First-principles data

The vanadium interstitial in diamond cubic Si (charge +1, spin 2, about D2d symmetry, nucleus: Si with 4 Si at 2.35 to 2.41 Å and 1 V at 2.74 Å, 2.74 Å from the atom with the most spin, mean of 4 alike) was studied in HSE06 hybrid DFT (remark: the ground state is unsure; the isotropic part lacks core polarization), where its eigenvalue of A(²⁹Si) closest to zero equals 1.09 MHz, its middle principal silicon-29 HFC value by magnitude equals 7.13 MHz and its largest-magnitude principal component of A(²⁹Si) equals 8.14 MHz.